Calculated properties

We ran r2SCAN+U on paraelectric hexagonal YMnO3 (P63/mmc, hexagonal) (remark: has imaginary modes) and found that its most imaginary phonon frequency is -126 cm-1 and its highest phonon frequency is 775 cm-1. We ran r2SCAN with spin–orbit coupling on hole-type charge carriers in MgGe2Se3 (Immm, orthorhombic) (remark: The undoped crystal's own electrons and holes change the coefficient by 10 μV/K or more up to 10¹⁹ per cm³ at 900 K, and the second set's often at heavier doping and lower temperature too. Those values hang on the gap, and on giving electrons and holes the same relaxation time. r2SCAN usually makes a gap too narrow. HSE06 gives these bands a gap of 0.88 eV) and found that its highest power factor over relaxation time (with a coefficient of at least 100 microvolt per K, 300 K) is 5.6 ×10¹⁰ W/(m K² s), its highest power factor over relaxation time (with a coefficient of at least 100 microvolt per K, 600 K) is 22 ×10¹⁰ W/(m K² s) and its highest power factor over relaxation time (with a coefficient of at least 100 microvolt per K, 900 K) is 70 ×10¹⁰ W/(m K² s).